DFT results

gaseous MoCl5(SMe), name: pentachloro(methanethiolato)molybdenum by ωB97M-V//ωB97X-D3(BJ) (remark: not checked against measurements; spin-contaminated) → vertical electron affinity (VEA) 3.88 eV